Calculated properties

[DFT-r2SCAN] LuU₂O₆ in P-1: atomic volume = 12.8 Å³ per atom
[DFT-PBE] BeP₂O₆ in I4₁22: net spin moment = 0.00 μ_B/atom
[r2SCAN+rVV10] Bi₂SF₄ in R-3m: atomic volume = 14.9 Å³ per atom
[r2SCAN+rVV10] CsAuAs2 in C2/m: formation enthalpy = -0.40 eV/atom